Computed values

La5CSe4 (I4), neutral La interstitial, 40-atom cell | LDA | DOS near EF (about ±0.4 eV) 0.437 states/eV per atom